At the PET-MAD-S 1.6 (machine-learned potential) level, TaTiNbMo3 (P2/c) ((2+2) SL) shows an E_f of -0.11 eV atom⁻¹.
At the DFT (PBEsol) level, La2Rh2B2CN (P4mm) ((1+1) SL) shows an E_f of -0.81 eV atom⁻¹.
At the OFR2 level, Zr4Ta2BiSb (P4/mmm) ((1+1) SL) shows an E_f of -0.28 eV atom⁻¹.
According to RPA@r2SCAN, α′-Ag3In has an E_f of -0.06 eV atom⁻¹.
According to PET-OMat-S+D3(BJ) (machine-learned potential), ZnCd5Se2Te4 (P3m1) has an E_f of -0.41 eV atom⁻¹.
At the DFT (r2SCAN) level, Cu2C2N2SeS (Pm) ((3+3) SL) shows an E_f of 0.17 eV atom⁻¹.
According to DFT (PBEsol), TaNbWAl (P4/mmm) ((4+4) SL) has an E_f of -0.11 eV atom⁻¹.
At the PET-OMat-S (machine-learned potential) level, ZrNb2N (P4/nmm) shows an E_f of -0.86 eV atom⁻¹.
At the DFT (PBEsol) level, Rh5Pb (Cmmm) shows an E_f of 0.08 eV atom⁻¹.
At the MACE-MPA-0 (machine-learned potential) level, KRbGd2Se2S2 (Pm) ((2+2) SL) shows an E_f of -1.82 eV atom⁻¹.
At the revTPSS level, Ir2SnGe (P-6m2) ((1+1) SL) shows an E_f of -0.20 eV atom⁻¹.
At the RPA@r2SCAN level, W2IrPt (Pmm2) ((1+1) SL) shows an E_f of -0.29 eV atom⁻¹.
At the DFT (r2SCAN) level, MnCu4ZnIn2 (P4/mmm) (remark: doubtful: it includes the strain energy of another functional's geometry) shows an E_f of -0.01 eV atom⁻¹.
At the OFR2 level, Sc2CuAl3 (P3m1) shows an E_f of -0.44 eV atom⁻¹.
According to DFT (r2SCAN), Ta2Pd5Ir5 (P2/m) ((1+1) SL) has an E_f of -0.27 eV atom⁻¹.
According to SCAN, Ti4ZnRh (P4/mmm) ((1+1) SL) (remark: doubtful: it includes the strain energy of another functional's geometry) has an E_f of -0.49 eV atom⁻¹.
According to DFT (r2SCAN), Sr2Pt4SnGeSi2 (P21/m) (2 + 2 superlattice) has an E_f of -0.92 eV atom⁻¹.
According to DFT (r2SCAN), MgHgCd2Se4 (P2221) ((2+2) SL) has an E_f of -0.80 eV atom⁻¹.
At the DFT (PBEsol) level, LaAmI6 (P-6) ((1+1) SL) shows an E_f of -1.58 eV atom⁻¹.
According to DFT (r2SCAN), YPdAsP (P4/nmm) has an E_f of -1.02 eV atom⁻¹.
According to DFT (PBEsol), Mg2LiY (P4/mmm) ((4+4) SL) has an E_f of -0.07 eV atom⁻¹.
According to r2SCAN-L, Ti4Ni3Pt3 (Amm2) ((1+1) SL) (remark: doubtful: it includes the strain energy of another functional's geometry) has an E_f of -0.64 eV atom⁻¹.
At the r2SCAN+D3(BJ) level, K2CAs2 (C2/m) shows an E_f of -0.11 eV atom⁻¹.
At the PET-OMat-S (machine-learned potential) level, Ti3Au (P4/mmm) shows an E_f of -0.26 eV atom⁻¹.
According to DFT (PBEsol), Sc4CoZnAlGa (R-3m) ((2+2) SL) has an E_f of -0.46 eV atom⁻¹.
According to DFT (PBEsol), NbMoW6 (Pmmm) ((1+1) SL) has an E_f of -0.04 eV atom⁻¹.
At the hybrid DFT (HSE06) level, Fe3AlSi2 (P4/mmm) (remark: doubtful: it includes the strain energy of another functional's geometry) shows an E_f of 0.01 eV atom⁻¹.
At the DFT (r2SCAN) level, BaLa2O2 (I4/mmm) shows an E_f of -2.46 eV atom⁻¹.
According to DFT (PBEsol), SnGeSi2C2 (I-4m2) (1 + 1 superlattice) has an E_f of 0.42 eV atom⁻¹.
At the rev-vdW-DF2 level, Mo2Ni3Pt3 (R-3m) ((2+2) SL) (remark: doubtful: it includes the strain energy of another functional's geometry) shows an E_f of -0.01 eV atom⁻¹.
At the DFT (PBEsol) level, YCo2Si (Cmcm) shows an E_f of -0.65 eV atom⁻¹.
According to DFT (PBEsol), Ti2ZnO (Cmcm) has an E_f of -1.45 eV atom⁻¹.